Computed values

Formula & Space group & Theory & Ratio of absorption cross-section to particle volume for a small sphere suspended in water at wavelengths of 400 to 700 nm [μm²/μm³] & Ratio of absorption cross-section to particle volume for a small sphere suspended in water at wavelengths of 700 to 1350 nm [μm²/μm³] \\
\hline
Hf$_2$TaFe & #123 & DFT-r2SCAN & 15 & 4.7 \\
NbVNi$_6$ & #25 & DFT-r2SCAN & 7.7 & 2.8 \\
Ni$_5$Ga$_2$Sn & #139 & DFT-r2SCAN & 24 & 4.7 \\
MgNbRu$_2$ & #123 & DFT-r2SCAN & 6.4 & 5.3 \\
TaPd$_4$Au$_3$ & #12 & DFT-r2SCAN & 10 & 4.3 \\
Pt4Au2Si7 & C2/m & DFT-r2SCAN & 14 & 4.6 \\
Y$_4$NiZn$_3$ & #123 & DFT-r2SCAN & 18 & 8.6 \\
Pt$_3$Ga$_2$Bi & #63 & DFT-r2SCAN & 17 & 4.7 \\